DFT results

We ran DFT (r2SCAN) on Cu1 Ga1 Te2 in R-3m and found that its volume is 22.6 Å³/atom. When S2 Te2 Ti1 W1 in P-6m2 (+1% [11-20] uniaxial strain) is calculated with r2SCAN+rVV10, the net magnetic moment is 0.03 μB/atom. When In3 Sb1 Te4 Zn1 in P1 is calculated with AM05 (remark: doubtful: it includes the strain energy of another functional's geometry), the formation energy is -0.28 eV/atom. We ran HLE17 on In3AlP3As in Amm2 and found that its calculated band gap is 1.29 eV. We ran r2SCAN+D3(BJ)-ATM on Cl6 Fr1 Rb1 Ti1 in F-43m and found that its static dielectric constant is 6.6. We ran hybrid DFT (HSE06) on As2 Ba1 Cd1 Sr1 in Cmc2_1 (-1% equibiaxial strain in (001)) and found that its calculated smallest direct gap is 1.208 eV, its energy relative to the unstrained cell is 1.687 meV/atom and its mean in-plane stress, positive in tension is -0.889 GPa. When Al3 Ga1 P3 Sb1 in Cm (at a pressure of 4 GPa) is calculated with hybrid DFT (HSE06), the calculated band gap is 1.13 eV. Experimentally, unstrained ZnTiO3 (R-3) has a band gap of 3.1 eV. We ran rev-vdW-DF2 on ilmenite-type ZnTiO3 in R-3 (+1.5% uniaxial strain along [0001]) and found that its calculated smallest direct gap is 3.071 eV.